Calculated properties

At the r2SCAN level, the (100) surface of CsB9H14 [P-1] (ending in H (out of CsH) over half a plane of H, half a plane of H, Cs (out of CsH) and B, from the bulk band edges) shows a CBM depth below vacuum of 1.75 eV.
According to HSE06, indium molybdate (0 1 0) [Pbcn, no. 60] (terminated by 4 O, with Mo and 2 Mo beneath, from the bulk band edges) has a CBM depth below vacuum of 5.37 eV.
At the r2SCAN+rVV10 level, alpha-arsenic tritelluride (0 0 1) (As-terminated, with Te beneath, from the bulk band edges) shows a CBM depth below vacuum of 4.28 eV.
At the HSE06 level, HgK2O2 (1 1 0) [I4/mmm, no. 139] (HgK2O2-terminated, with HgK2O2 beneath, from the bulk band edges) shows a CBM depth below vacuum of 1.59 eV.
At the r2SCAN+rVV10 level, ordered MgSnAs0.5P1.5 (1 0 0) [C2, no. 5] (terminated by half a layer of P, with MgSn beneath, from the bulk band edges) shows a CBM depth below vacuum of 4.02 eV.
According to r2SCAN+rVV10, ordered AgAlTe1.5S0.5 (1 1 0) [C2, no. 5] (Ag-terminated, with Te beneath, from the bulk band edges) has a CBM depth below vacuum of 3.70 eV.
At the r2SCAN+rVV10 level, GeInS3 (2 0 -1) [C2/m, no. 12] (S-terminated, with InS beneath, from the bulk band edges) shows a CBM depth below vacuum of 4.83 eV.
At the r2SCAN+rVV10 level, InScSe3Zn (0 1 0) [Cmcm, no. 63] (terminated by half a layer of In, with 2 Se beneath, from the bulk band edges) shows a CBM depth below vacuum of 3.14 eV.
According to r2SCAN, Cu2O14Sr9Zn4 (1 0 0) [C2/m, no. 12] (O-terminated, with SrO2 beneath, from the bulk band edges) has a CBM depth below vacuum of 1.21 eV.
According to HSE06, the (010) surface of KAlAs2O7 [P-1] (ending in half a plane of K2O2 over AsO, from the bulk band edges) has a CBM depth below vacuum of 2.16 eV.
At the HSE06 level, Hf3O8Sr2 (3 1 -1) [C2/m, no. 12] (terminated by 2 O, with Hf beneath, from the bulk band edges) shows a CBM depth below vacuum of 1.35 eV.
At the r2SCAN level, CuRhS4Si (1 0 1) [Imma, no. 74] (Cu-terminated, with 3 S beneath, from the bulk band edges) shows a CBM depth below vacuum of 5.14 eV.